First-principles data

* amorphous InGaZnO4 (cooled at 3 K/ps), In atom (neighbours O at 2.15, 2.16, 2.19, 2.19, 2.26 and 2.35 Å; nearest metal In at 3.30 Å; 4.85 Å from the defect) at an O vacancy (charge +1; the missing O was bonded to 1 In, 1 Ga and 2 Zn; nearest metals In at 1.7 Å, Ga at 2.0 Å, Zn at 2.3 Å, Zn at 2.6 Å and Ga at 3.5 Å): DFT (r2SCAN) (remark: a learned potential made the glass; this form is never the stable one in HSE06) site-projected s spin magnetisation (PAW sphere) 0.002 electrons, p-electron spin moment of the atom within its PAW sphere 0.000 electrons, d component of the site-projected spin magnetisation (PAW sphere) 0.000 electrons